Simulation summary

r²SCAN+rVV10 gives the ligand transfer O* + POCl3 → O-POCl2* + Cl*, which hands Cl to a top Mo atom (originally bonded to 6 O) on bare (010) face of alpha-phase MoO3 (1.29 nm^2 surface supercell) (remark: the slab may be too thin) a chlorine-molybdenum distance in the transition-state geometry, for the bond that forms of 2.63 Å, a phosphorus-oxygen distance in the transition-state geometry, for the bond that forms of 1.80 Å, a P-Cl separation at the saddle point (bond broken in the reaction) of 2.34 Å and an ω_imag at the TS, lower bound on its absolute value of 140 cm⁻¹.